{"formula": "CuAu-I ordered InGaAs2", "sg": "P-4m2", "xc": "r²SCAN+rVV10", "volume per atom [Å³ per atom]": 25.2}